Simulation summary

cubic Mg$_{6}$TlGaN [F$\bar{4}$3m, #216] was studied in r²SCAN+D3(BJ), where its DOS within ~0.4 eV of E$_{F}$ equals 0.369 states/eV per atom and its energy of mixing ΔE$_{mix}$ (reference states: Mg$_{6}$Tl$_{2}$N and Mg$_{6}$Ga$_{2}$N, both in space group Fm$\bar{3}$m) equals 5.714 meV/atom.

monoclinic Zr$_{3}$Ti$_{6}$CN$_{2}$ [C2/m, #12] ((001) in-plane biaxial strain of +2.4%) was studied in DFT (LDA), where its DOS within ~0.4 eV of E$_{F}$ equals 0.737 states/eV per atom, its strain energy equals 13.91 meV/atom and its ⟨σ$_{∥}$⟩ (tension positive) equals 6.379 GPa.

orthorhombic La$_{3}$Y$_{3}$Al$_{2}$C$_{2}$ [Fmmm, #69] was studied in WC, where its DOS within ~0.4 eV of E$_{F}$ equals 0.684 states/eV per atom.

tetragonal Cu$_{2}$Co$_{2}$PtNi [P4/mmm, #123] was studied in DFT-PBEsol, where its DOS within ~0.4 eV of E$_{F}$ equals 1.123 states/eV per atom, its spin polarization near E$_{F}$ equals -57.32 % and its largest atomic spin magnetic moment equals 1.695 μB.

Within GAM, trigonal Fe$_{2}$Al [P$\bar{3}$m1, #164] is found to have a DOS within ~0.4 eV of E$_{F}$ of 0.560 states/eV per atom, a spin polarization near E$_{F}$ of -39.17 % and a largest atomic spin magnetic moment of 2.601 μB.

Within DFT-r2SCAN, tetragonal Ta$_{4}$AlGe [I422, #97] is found to have a DOS within ~0.4 eV of E$_{F}$ of 0.567 states/eV per atom and a highest Gamma-point phonon wavenumber of the calculated cell of 426.9 cm-1.

Within DFT-PBEsol, hexagonal Re$_{3}$N [P$\bar{6}$m2, #187] is found to have a DOS within ~0.4 eV of E$_{F}$ of 0.428 states/eV per atom.

Within DFT-PBEsol, rhombohedral ScPdCuNi$_{3}$ [R3m, #160] is found to have a DOS within ~0.4 eV of E$_{F}$ of 1.181 states/eV per atom, a G$_{VRH}$ of 81.89 GPa, a Hill-averaged Young's modulus of 213.2 GPa, a highest Gamma-point phonon wavenumber of the calculated cell of 374.7 cm-1, an energy of mixing ΔE$_{mix}$ (reference states: ScPdNi$_{4}$ and ScPdCu$_{4}$, both in space group F$\bar{4}$3m) of 4.570 meV/atom and a VRH Poisson's ratio of 0.302.

orthorhombic Hf$_{3}$ZrV$_{4}$Sn$_{4}$ [Amm2, #38] was studied in DFT-PBEsol, where its DOS within ~0.4 eV of E$_{F}$ equals 0.686 states/eV per atom and its highest Gamma-point phonon wavenumber of the calculated cell equals 281.0 cm-1.

Within r²SCAN+SOC, orthorhombic ordered Hf$_{0.25}$Zr$_{0.75}$Pd$_{2}$ [Immm, #71] is found to have a DOS within ~0.4 eV of E$_{F}$ of 0.518 states/eV per atom.

trigonal Ba$_{3}$Au$_{2}$Cu$_{2}$As$_{4}$ [P$\bar{3}$m1, #164] was studied in TPSS, where its DOS within ~0.4 eV of E$_{F}$ equals 0.437 states/eV per atom.

trigonal Zr$_{2}$CrN [P$\bar{3}$m1, #164] was studied in AM05, where its DOS within ~0.4 eV of E$_{F}$ equals 0.682 states/eV per atom and its largest atomic spin magnetic moment equals 2.284 μB.

hexagonal HfMoN$_{2}$ [P$\bar{6}$, #174] was studied in DFT-PBEsol, where its DOS within ~0.4 eV of E$_{F}$ equals 0.197 states/eV per atom, its G$_{VRH}$ equals 159.7 GPa, its Hill-averaged Young's modulus equals 404.6 GPa, its C11 equals 479.7 GPa, its C12 equals 211.6 GPa and its C13 equals 153.8 GPa.

hexagonal Nb$_{6}$RuAlC$_{4}$ [P$\bar{6}$m2, #187] was studied in rev-vdW-DF2, where its DOS within ~0.4 eV of E$_{F}$ equals 0.464 states/eV per atom.

orthorhombic Re$_{2}$FeAl [Pmmm, #47] was studied in optB88-vdW, where its DOS within ~0.4 eV of E$_{F}$ equals 0.851 states/eV per atom, its spin polarization near E$_{F}$ equals 7.87 % and its largest atomic spin magnetic moment equals 1.041 μB.

Within vdW-DF-C09, orthorhombic Nb$_{2}$CoNi$_{3}$Si$_{4}$ [C222, #21] is found to have a DOS within ~0.4 eV of E$_{F}$ of 0.601 states/eV per atom, a spin polarization near E$_{F}$ of -0.32 % and a largest atomic spin magnetic moment of 0.395 μB.

Within DFT-HSE06, rhombohedral Yb$_{6}$NbO$_{12}$ [R$\bar{3}$, #148] is found to have a DOS within ~0.4 eV of E$_{F}$ of 0.578 states/eV per atom.

orthorhombic La$_{2}$Ag$_{2}$ZnHgGa$_{4}$ [C222, #21] was studied in GAM, where its DOS within ~0.4 eV of E$_{F}$ equals 0.549 states/eV per atom and its energy of mixing ΔE$_{mix}$ (reference states: LaAgZnGa$_{2}$ and LaAgHgGa$_{2}$, both in space group I$\bar{4}$m2) equals 0.558 meV/atom.

Within LDA+SOC, La2ZnCd3 [P-6m2] is found to have a DOS within ~0.4 eV of E$_{F}$ of 0.826 states/eV per atom.

Within BLYP, trigonal In$_{6}$N$_{3}$PAs$_{2}$ [P31m, #157] (external pressure of 6 GPa) is found to have a DOS within ~0.4 eV of E$_{F}$ of 0.137 states/eV per atom.

Within DFT-PBEsol, monoclinic Hf$_{2}$AlSi$_{2}$ [C2/m, #12] is found to have a DOS within ~0.4 eV of E$_{F}$ of 0.402 states/eV per atom.

orthorhombic TiAl [Pnma, #62] was studied in HSE12s, where its DOS within ~0.4 eV of E$_{F}$ equals 0.436 states/eV per atom.

Within DFT-HSE06, tetragonal La$_{2}$W$_{4}$SiGe$_{3}$C$_{2}$ [I4mm, #107] (uniaxial [110] strain of -1.6%) is found to have a DOS within ~0.4 eV of E$_{F}$ of 0.297 states/eV per atom, a strain energy of 5.464 meV/atom and an applied uniaxial stress (σ > 0 for tension) of -6.734 GPa.

Within HISS, Ti6Ni4InGa [I4/mmm] is found to have a DOS within ~0.4 eV of E$_{F}$ of 0.535 states/eV per atom and an energy of mixing ΔE$_{mix}$ (reference states: Ti$_{3}$Ni$_{2}$Ga and Ti$_{3}$Ni$_{2}$In, both in space group P4/mmm) of 9.052 meV/atom.

In2GaBSb4 [Pmm2] was studied in optB88-vdW, where its DOS within ~0.4 eV of E$_{F}$ equals 0.103 states/eV per atom.

tetragonal ZrScRu$_{2}$Co$_{4}$C$_{2}$ [I4/mmm, #139] was studied in PBEsol+SOC, where its DOS within ~0.4 eV of E$_{F}$ equals 0.564 states/eV per atom, its largest atomic spin magnetic moment equals 0.278 μB and its highest atom-resolved orbital moment m$_{L}$ in absolute value equals 0.002 μB.

Within DFT-r2SCAN, orthorhombic ordered Ta$_{0.5}$Nb$_{1.5}$Au$_{3}$ [Amm2, #38] is found to have a DOS within ~0.4 eV of E$_{F}$ of 0.665 states/eV per atom, a highest Gamma-point phonon wavenumber of the calculated cell of 200.0 cm-1 and an energy of mixing ΔE$_{mix}$ (reference states: Nb$_{2}$Au$_{3}$ and Ta$_{2}$Au$_{3}$, both in space group I4/mmm) of -1.015 meV/atom.

Within r²SCAN+D3(BJ)+SOC, orthorhombic LaRhC$_{2}$ [Amm2, #38] is found to have a DOS within ~0.4 eV of E$_{F}$ of 0.180 states/eV per atom.

orthorhombic HfV$_{2}$AlIn$_{3}$ [Fmm2, #42] was studied in DFT (LDA), where its DOS within ~0.4 eV of E$_{F}$ equals 0.655 states/eV per atom.

Within DFT-HSE06, tetragonal ZnCuSnSiAs$_{4}$ [I$\bar{4}$, #82] is found to have a DOS within ~0.4 eV of E$_{F}$ of 0.289 states/eV per atom and an energy of mixing ΔE$_{mix}$ (reference states: Zn$_{2}$SnSiAs$_{4}$ and Cu$_{2}$SnSiAs$_{4}$, both in space group I$\bar{4}$2m) of 21.32 meV/atom.

orthorhombic La$_{2}$Fe$_{2}$MnRhSi$_{4}$ [C222, #21] was studied in DFT-r2SCAN (remark: doubtful: the cell isn't fully relaxed), where its DOS within ~0.4 eV of E$_{F}$ equals 0.764 states/eV per atom, its spin polarization near E$_{F}$ equals -16.18 %, its largest atomic spin magnetic moment equals 3.360 μB and its energy of mixing ΔE$_{mix}$ (reference states: LaFeRhSi$_{2}$ and LaFeMnSi$_{2}$, both in space group I$\bar{4}$m2) equals 43.79 meV/atom.

Within rMGGAC, HfN [P63/mmc] is found to have a DOS within ~0.4 eV of E$_{F}$ of 0.236 states/eV per atom.